Calculated properties

At the r2SCAN meta-GGA level, substitutional lead on the gallium site (site 2 of 3) in Mg₂NiGa₈ (space group Cmmm, no. 65) (sublattice concentration 1/24) shows a DOS within ~0.4 eV of E_F of 0.349 states/eV per atom.